Calculated properties

- ZrPt2S6 in C2/m, -1% uniaxial strain along [010]: CAM-B3LYP computed bandgap 4.7 eV
- Fe4Ir8In3Ga in Pm-3m: DFT-r2SCAN mean density of states in a window of roughly ±0.4 eV centred on EF 0.594 states/eV per atom, near-EF spin polarization -49.99 %, max. atomic spin moment ms 3.442 μ_B